Within DFT-r2SCAN, cadmium substituting for cobalt (Cd_Co) in Y₂CoNiB₂N₂ (P4̄m2) (1 in 4) is found to have a lattice parameter along the a axis of 3.500 Å, a length of lattice vector c of 7.589 Å, an avg. dopant–NN distance (4 neighbors) of 2.341 Å and an atomic volume change ΔΩ/Ω0 of 3.361 %.
Ta₂IrGa₃ (P6₃/mmc) was studied in DFT-r2SCAN, where its lattice parameter along the a axis equals 5.107 Å and its length of lattice vector c equals 8.058 Å.
Lead substituting for indium (Pb_In) (site 2 of 2) in Y₂ScIn₃Se₆ (C2/m) (1 in 12) was studied in DFT-r2SCAN, where its lattice parameter along the a axis equals 7.024 Å, its cell parameter along the b axis equals 12.21 Å, its length of lattice vector c equals 8.117 Å, its avg. dopant–NN distance (6 neighbors) equals 3.265 Å and its atomic volume change ΔΩ/Ω0 equals 0.220 %.
Cd substituting for Tl (6-fold site) in NaAgTl2F6 (R3) (1 in 6) was studied in DFT-HSE06, where its lattice parameter along the a axis equals 6.184 Å, its length of lattice vector c equals 16.06 Å, its avg. dopant–NN distance (6 neighbors) equals 2.275 Å and its atomic volume change ΔΩ/Ω0 equals -1.911 %.
Selenium substituting for tellurium (Se_Te) in ordered Mg₀.₅Cd₀.₅S₀.₅Te₀.₅ (Pmm2) (1 in 8) was studied in DFT-r2SCAN, where its lattice parameter along the a axis equals 4.328 Å, its cell parameter along the b axis equals 4.351 Å, its length of lattice vector c equals 6.039 Å, its avg. dopant–NN distance (4 neighbors) equals 2.618 Å and its atomic volume change ΔΩ/Ω0 equals -1.424 %.
A (100)-oriented film of Fe₂Pt₂Ni₅ (about 12 Å thick (on the ordered crystal's own axes)) was studied in DFT-PBEsol, where its lattice parameter along the a axis equals 2.598 Å, its cell parameter along the b axis equals 6.819 Å, its ⟨dNN⟩ equals 2.445 Å and its out-of-plane distance between the outermost atoms equals 10.36 Å.
Within DFT-r2SCAN, Pt substituting for Ge in Y5Ge3 (P63/mcm) (1 in 12) is found to have a lattice parameter along the a axis of 8.477 Å, a length of lattice vector c of 6.458 Å, an avg. dopant–NN distance (11 neighbors) of 3.202 Å and an atomic volume change ΔΩ/Ω0 of 0.027 %.
Within r²SCAN+rVV10, nitrogen substituting for sulfur (N_S) (site 4 of 4) in ZrMoS₄ (P3̄m1) (1 in 32) is found to have a lattice parameter along the a axis of 3.357 Å, a length of lattice vector c of 24.75 Å, an avg. dopant–NN distance (3 neighbors) of 2.028 Å and an atomic volume change ΔΩ/Ω0 of -0.526 %.
Within DFT-HSE06, strontium substituting for calcium (Sr_Ca) (next to 7 Se) in CaAsSe₃ (P1) (16.7% Sr) is found to have a lattice parameter along the a axis of 5.974 Å, a cell parameter along the b axis of 6.001 Å, a length of lattice vector c of 8.339 Å, an avg. dopant–NN distance (7 neighbors) of 3.162 Å and an atomic volume change ΔΩ/Ω0 of 1.416 %.
Within DFT-r2SCAN, In substituting for Sn in IrSn2 (Fm-3m) (1 in 16) is found to have a lattice parameter along the a axis of 6.363 Å, an avg. dopant–NN distance (4 neighbors) of 2.795 Å and an atomic volume change ΔΩ/Ω0 of 0.068 %.
Co₂Al₅ (P6₃/mmc) was studied in DFT-PBEsol, where its lattice parameter along the a axis equals 7.610 Å and its length of lattice vector c equals 7.520 Å. In the lab, Co2Al5 (P63/mmc) shows a = 7.656, c = 7.593 Å (D8_11).
Within DFT-r2SCAN, potassium substituting for strontium (K_Sr) (site 2 of 2) in BaSr₂Cu (R3m) (1 in 14) is found to have a lattice parameter along the a axis of 4.477 Å, a length of lattice vector c of 32.70 Å, an avg. dopant–NN distance (3 neighbors) of 3.266 Å and an atomic volume change ΔΩ/Ω0 of 0.691 %.
Within DFT-r2SCAN, Ca₃Zn₈In₃ (C2/m) is found to have a lattice parameter along the a axis of 13.94 Å, a cell parameter along the b axis of 9.796 Å and a length of lattice vector c of 4.376 Å.
Within DFT-r2SCAN, La₂ScPt₂ (P4/mbm) is found to have a lattice parameter along the a axis of 7.722 Å and a length of lattice vector c of 4.180 Å.
Within DFT-HSE06, ordered In₀.₈Ga₀.₂P₀.₈As₀.₂ (Imm2) is found to have a lattice parameter along the a axis of 4.135 Å, a cell parameter along the b axis of 4.135 Å, a length of lattice vector c of 29.36 Å, a density of 4.816 g/cm3, a ⟨dNN⟩ of 2.518 Å and a separation of the closest pair of atoms of 2.428 Å.
Within DFT-r2SCAN, germanium substituting for tin (Ge_Sn) in Ca₂SnO₄ (Pbam) (1 in 8) is found to have a lattice parameter along the a axis of 5.735 Å, a cell parameter along the b axis of 9.667 Å, a length of lattice vector c of 3.248 Å, an avg. dopant–NN distance (6 neighbors) of 1.970 Å and an atomic volume change ΔΩ/Ω0 of -1.203 %.